Calculated properties

Crystal, Case, Theory, Remark, Bader partial charge on the yttrium atom [e], net Bader charge of all ligands [e], Outward displacement Δz of the yttrium atom [angstrom], Shortest bond distance from the Y atom to the surface [angstrom], Number of surface bonds retained by the Y atom
clean (111) surface of bixbyite Y2O3, "top Y atom (originally bonded to 5 O) carrying 3 Cl and 1 THF (the surface has 3 H on its O atoms), 1.94 nm² cell", r²SCAN+rVV10, a state may be metastable, 2.20, -2.42, 0.80, 2.15, 3